{"formula": "(OH + H)/Si(100)-(2×1) (one pair per dimer, all OH on one side of the row)", "case": "surface Si atom (bonded to H and 2 Si, and to Sn of the adsorbate; 1.5 Å below the adsorbate-free surface's top heavy atom) beside reacted Sn(NMe2)4 (split into C6H19N3Sn (with H from the slab, on Si) and C2H6N (on Si)), adsorbed at a surface density of 0.85 × 10¹⁴ per cm²", "xc": "r2SCAN on r2SCAN+rVV10 geometries", "remark": "other products may be lower", "atoms-in-molecules (AIM) charge on Si in the ground state [e]": 0.41, "final-state Bader charge of Si, including the core-hole charge [e]": -0.53}
{"formula": "amorphous SiO2 with 4.1 OH per nm²", "case": "surface Si atom (bonded to 3 O, and to O of the adsorbate; 1.3 Å below the adsorbate-free surface's top heavy atom) beside reacted butanal (inserted into a surface Si-O bond), coverage 0.69 per nm²", "xc": "r2SCAN on r2SCAN+rVV10 geometries", "remark": "one small patch, and a learned potential made the glass; the surface is metastable, as it has a lower form; other products may be lower", "atoms-in-molecules (AIM) charge on Si in the ground state [e]": 3.22, "final-state Bader charge of Si, including the core-hole charge [e]": 3.49}
{"formula": "amorphous Si₃N₄ with NH₂ and NH surface densities of 4.3 and 4.3 nm⁻², respectively", "case": "surface Si atom (bonded to 3 N, and to O of the adsorbate; 2.3 Å below the adsorbate-free surface's top heavy atom) beside reacted benzaldehyde (inserted into a surface Si-N bond), adsorbed at a surface density of 0.86 × 10¹⁴ per cm²", "xc": "r2SCAN on r2SCAN+rVV10 geometries", "remark": "one small patch, and a learned potential made the glass; the surface is metastable, as it has a lower form; other products may be lower", "atoms-in-molecules (AIM) charge on Si in the ground state [e]": 3.12, "final-state Bader charge of Si, including the core-hole charge [e]": 3.19}